Cd2Ag2ScLaP4 in P3m1, No. 156, 1 + 1 superlattice by WC → electron effective mass m* 0.46 m₀
AgAl in P-3m1, No. 164, 2 + 2 superlattice by DFT-LDA → bulk modulus B 108 GPa